DFT results

Compound  Case  Theory  Remark  log10 of the upper limit to the high-pressure-limit rate constant (s⁻¹) at 200 °C  log10 of the upper limit to the high-pressure-limit rate constant (s⁻¹) at 300 °C  log10 of the upper limit to the high-pressure-limit rate constant (s⁻¹) at 400 °C
gas-phase reaction SrCl2 → SrCl + Cl  -  a collision-limit estimate on r2SCAN-D4//PBE0-D3(BJ)  not checked against measurements  -36.9  -27.7  -21.3
gas-phase reaction IrBr → Ir + Br  -  a collision-limit estimate on ωB97M-V//PBE0-D3(BJ)  not checked against measurements; spin-orbit coupling is treated only roughly  -16.7  -11.2  -7.3
gas-phase reaction Mn(MeCp)(CO)3 → Mn(CO)3 + MeCp  -  a collision-limit estimate on r2SCAN-D4//PBE0-D3(BJ)  not checked against measurements; a ground state's spin is unsure  -29.1  -20.1  -13.8
the gas-phase reaction Ge(CH2Ph)Cl3 → GeCl3 + CH2Ph  -  a collision-limit estimate on r2SCAN-D4//PBE0-D3(BJ)  not checked against measurements  -7.3  -2.5  0.9
gas-phase reaction ZnCl(hmds) → ZnCl + hmds  hmds: bis(trimethylsilyl)amido  a collision-limit estimate on r2SCAN-D4//PBE0-D3(BJ)  not checked against measurements  -20.5  -13.5  -8.6
gas-phase reaction [CaEt2]2 → 2 CaEt2  -  a collision-limit estimate on PBE0-D3(BJ)  not checked against measurements  -6.8  -2.2  1.0
gas-phase reaction BCl3(py) → BCl3 + pyridine  py: pyridine  a collision-limit estimate on PBE0-D3(BJ)  not checked against measurements  5.8  8.0  9.5
the gas-phase reaction ZrCl3(OPh) → ZrCl3 + OPh  -  a collision-limit estimate on CCSD(T)//PBE0-D3(BJ)  not checked against measurements  -27.5  -19.5  -13.9
gas-phase reaction TeH(OMe) → TeH + OMe  -  a collision-limit estimate on PBE0-D3(BJ)  not checked against measurements; spin-orbit coupling is treated only roughly  -3.5  0.1  2.6
gas-phase reaction SnH3(NEt2) → SnH2(NEt2) + H  -  a collision-limit estimate on CCSD(T)//PBE0-D3(BJ)  not checked against measurements  -16.6  -10.8  -6.7
gas-phase reaction SnH2(OMe2) → SnH2 + Me2O  -  a collision-limit estimate on ωB97M(2)//PBE0-D3(BJ)  not checked against measurements  9.3  10.6  11.4
gas-phase reaction GeI4 → GeI3 + I  -  a collision-limit estimate on ωB97M(2)//PBE0-D3(BJ)  not checked against measurements  -7.2  -2.8  0.2